monoclinic SrPbHgO2ICl (space group Cm)
functional: HISS+SOC
remark: doubtful
reciprocal of the direction-averaged inverse hole effective mass: 0.989 mₑ

Co4SnSi7 (space group P-43m)
functional: DFT-LDA
formation energy: -0.5 eV atom⁻¹

Nb6RuAu (space group Pm-3)
functional: r2SCAN meta-GGA
electron-phonon mass enhancement parameter λ: 0.488
electronic mean free path ℓ at 300 K: 3.474 nm

triclinic ZnHgIn2F10 (space group P-1)
functional: HSE06 hybrid DFT
calculated band gap Eg: 4.2 eV

AlB3N4 (space group P-4m2), +1.2% biaxial strain in the (001) plane
functional: CHGNet 0.3.0 (machine-learned potential)
E(ε) − E(0): 2.528 meV per atom
average of the two in-plane principal stresses (tension taken as positive): 4.819 GPa

cubic VRu2Zn (space group Fm-3m), external pressure of 10 GPa
functional: HISS+SOC
average DOS within approximately ±0.2 eV of the Fermi level: 0.581 states/eV per atom
⟨vF⟩: 4.564 10⁵ m/s

RbLi2SbBr6 (space group R-3), +1.6% biaxial strain in the (0001) plane, other dimensions held
functional: HSE06 hybrid DFT
calculated minimum vertical band gap: 3.705 eV
E(ε) − E(0): 1.901 meV per atom
average of the two in-plane principal stresses (tension taken as positive): 0.523 GPa

tetragonal Zn2PS4 (space group I-42m)
functional: WC
mean atomic volume: 20 Å³/atom